At the PBEsol on r2SCAN geometries level, N on O's site (in the electrode's outer plane that the polarization points towards; nearest its centre are N at 0.0 Å, W at 1.9 Å and W at 1.9 Å) in a stack of orthorhombic Hf$_{0.5}$Zr$_{0.5}$O$_2$ film between (001)-oriented tungsten electrodes, with 6.0 extra oxygen atoms per square nanometer (remark: atoms' shifts narrowly missed their lab check; one small model of the interface; the stack has a lower, rebuilt form; includes a wider rearrangement of the stack; atoms move off their sites) shows a defect-induced initial-state W 4f binding-energy shift for one atom 1.9 Å from the defect center (lower-valued of 2 site types at that distance) of -0.36 eV, an initial-state ΔBE(W 4f) due to the defect (single atom, higher ΔBE of 2 site types 1.9 Å from defect center) of 0.14 eV, a defect-induced W 4f XPS binding energy shift in the initial-state approximation, averaged over 2 atoms located 2.2 Å from the center of the defect of 0.43 eV, a defect-induced initial-state ΔE$_B$(O 1s) for one atom at a distance of 3.0 Å from the defect center of 0.12 eV, a defect-induced initial-state ΔE$_B$(O 1s) for one atom at a distance of 3.1 Å from the defect center of 0.65 eV and a defect-induced initial-state ΔE$_B$(O 1s) for one atom at a distance of 3.2 Å from the defect center of 0.17 eV.